Computed values

Ru(0001) (clean surface), surface Ru atom (bonded to H and 9 Ru, and to As of the adsorbate; 0.1 Å above the adsorbate-free surface's top heavy atom; one of 3 alike) beside reacted AsH3 (split into As (on Ru) and 3 × H (on Ru)), coverage 0.99 × 10¹⁴ cm⁻² / r2SCAN ΔSCF on r2SCAN+rVV10 geometries (remark: its lab check passed, but had no case like this; other products may be lower) / binding energy Eb of the ruthenium 3d5/2 level with respect to the Fermi energy after calibration to one experimental line: 279.72 eV / Ru 3d5/2 BE shift from the substrate signal: -0.28 eV / initial-state Ru 3d5/2 chemical shift referenced to the substrate signal: -0.26 eV / Ru 3d5/2 core-level shift from the substrate line (final-state part only): -0.02 eV